When Pb$_{2}$CsI$_{5}$ [I4/mcm] (ion: I, by: vacancy, directions: 1) is calculated with a search for hops corrected in HSE06 (with a learned potential, which alone relaxed some or all structures) (remark: here with no correction for the supercell's size), the migration barrier for I by vacancies along the easiest path, by HSE06 is 0.326 eV.